First-principles data

DFT (r2SCAN) run on Na4CaBi2 (R-3m) finished: electron effective mass m* = 0.06 m0
PET-OMat-S (machine-learned potential) run on Mn6FeInO2 (Fm-3m) (remark: without LO-TO splitting) finished: highest-frequency Γ mode without LO–TO splitting = 342 cm-1